{"compound": "Ca4Mg (110) surface", "space_group": "P-421c, No. 114", "system": "9.9 Å thick", "method": "r2SCAN meta-GGA", "remark": "doubtful", "average DOS within approximately ±0.2 eV of the Fermi level [states/eV per atom]": 0.996}
{"compound": "bcc Au", "method": "GW (G0W0 from PBEsol)", "average DOS within approximately ±0.4 eV of the Fermi level [states/eV per atom]": 0.250}
{"compound": "Ge3C2", "space_group": "Imm2, No. 44", "system": "neutral Ge vacancy (V_Ge) (next to 2 C), 30-atom cell, Ge-rich growth conditions", "method": "r2SCAN meta-GGA", "energy of formation [eV]": 0.85}
{"compound": "Nb2Cr3Co", "space_group": "R-3m, No. 166", "system": "Cu incorporated on the Co sublattice (Cu_Co), 1/4 substitution", "method": "optB86b-vdW", "average DOS within approximately ±0.4 eV of the Fermi level [states/eV per atom]": 1.257}
{"compound": "half-Heusler LiAlSi", "system": "Sb incorporated on the Si sublattice (Sb_Si), 1/16 substitution", "method": "optB86b-vdW", "theoretical HOMO-LUMO gap [eV]": 0.000}
{"compound": "TaIrSi", "space_group": "Pnma", "system": "Sb substituting for Si, 1 in 8", "method": "DFT (PBEsol)", "average DOS within approximately ±0.4 eV of the Fermi level [states/eV per atom]": 0.369}
{"compound": "TiPt2S3Se3", "space_group": "Cm, No. 8", "system": "neutral S vacancy (V_S) (site 1 of 3), 27-site supercell, all Δμ = 0 relative to the elemental phases", "method": "DFT-LDA", "remark": "doubtful: it includes the strain energy of another functional's geometry", "energy of formation [eV]": 1.79}
{"compound": "MoIr3", "space_group": "P63/mmc, No. 194", "system": "Ag incorporated on the Mo sublattice (Ag_Mo), 1/6 substitution", "method": "DFT (PBEsol)", "substitutional energy [eV]": 2.63}
{"compound": "MgCd3SSe3 (010) surface", "space_group": "Cm, No. 8", "system": "10.6 Å thick", "method": "TASK", "ionisation energy [eV]": 6.23}
{"compound": "TiPdTe4", "space_group": "P-3m1", "system": "neutral Te-on-Pd antisite, 24-atom cell", "method": "TASK", "average DOS within approximately ±0.4 eV of the Fermi level [states/eV per atom]": 0.486}
{"compound": "plattnerite (PbO2)", "system": "vanadium incorporated on the Pb sublattice, 1/8 substitution", "method": "SCAN", "remark": "doubtful: it includes the strain energy of another functional's geometry", "substitutional energy [eV]": -4.77}
{"compound": "MgZn2-type ScTc2 (10-10) surface", "system": "9.0 Å thick", "method": "r2SCAN meta-GGA", "E_vac − EF [eV]": 3.59}
{"compound": "Ta12V", "space_group": "R-3m, No. 166", "system": "neutral Ta vacancy (Vac_Ta) (16-fold site), cell size N_atoms = 52", "method": "r2SCAN meta-GGA", "average DOS within approximately ±0.4 eV of the Fermi level [states/eV per atom]": 0.948}
{"compound": "Mn2FePdNi8", "space_group": "Amm2", "method": "r2SCAN+rVV10", "average DOS within approximately ±0.4 eV of the Fermi level [states/eV per atom]": 0.523, "degree of spin polarisation around EF [%]": -38.04, "largest local magnetic moment (spin contribution) [μB]": 3.759}
{"compound": "SnS", "space_group": "Amm2, No. 38", "system": "Al incorporated on the Sn sublattice (Al_Sn) (4-fold site), x_Al = 16.7%", "method": "r2SCAN+rVV10", "remark": "doubtful: the cells may differ in a second way, such as a distortion that only some of them made, so their differences needn't come from the stated change", "average DOS within approximately ±0.4 eV of the Fermi level [states/eV per atom]": 0.199}
{"compound": "CuAl2-type FeGe2", "system": "Cr incorporated on the Fe sublattice (Cr_Fe), 1/8 substitution", "method": "r2SCAN meta-GGA", "remark": "doubtful", "net μ_spin per cell [μB]": 13.11}